Ta₂Ni₃Pt₂ (space group C2/m) / r2SCAN / resistivity times mean free path along worst axis: 30.1 ×10⁻¹⁶ Ω m²
LiBa2Ag3Sb4 (space group P-4m2) / r2SCAN+rVV10 / resistivity times mean free path along worst axis: 126 ×10⁻¹⁶ Ω m²
SrEuTl₂ (space group P4/mmm) / r2SCAN / resistivity times mean free path along worst axis: 23.4 ×10⁻¹⁶ Ω m²
Ba₂RhAuGa (space group P4/nmm) / r2SCAN / resistivity times mean free path along worst axis: 105 ×10⁻¹⁶ Ω m²